Computed values

half-Heusler ErNiSb (space group F-43m) was studied in WC, where its total magnetic moment per atom equals 0.94 Bohr magnetons per atom.
Within HSE06, Cd₅S₂Se₂Te (space group P1) (remark: doubtful: it includes the strain energy of another functional's geometry) is found to have a ΔHf of -0.56 eV/atom.
Pb2Sn6Se7S (space group Cm) (-1% biaxial strain in the (010) plane) was studied in optPBE-vdW, where its calculated Eg^dir equals 0.711 eV.
CsCuSe (space group P6₃/mmc) (on the lattice of TlCuSe) was studied in BEEF-vdW, where its bulk elastic modulus equals 60 GPa.
Within SCAN, ZrAgGe₂ (space group P4/nmm) (remark: doubtful) is found to have a D(E) averaged from about 0.2 eV below to about 0.2 eV above EF of 0.446 states/eV per atom.
Within PET-OMat-S (machine-learned potential), MnCo₂Al (space group P4₂/mmc) is found to have a S-wave velocity of the polycrystalline material of 3.642 km/s and an elastic Debye temperature θD of 535.0 K.
Within r2SCAN+rVV10, YMo₄Cu₃O₁₂ (space group Im3̄) is found to have a ΔHf of -1.89 eV/atom.
Co₃AgAl₃ (space group I4mm) was studied in r²SCAN, where its D(E) averaged from about 0.2 eV below to about 0.2 eV above EF equals 0.647 states/eV per atom, its spin polarisation near the Fermi level equals -47.54 % and its largest local magnetic moment (spin contribution) equals 2.044 μ_B.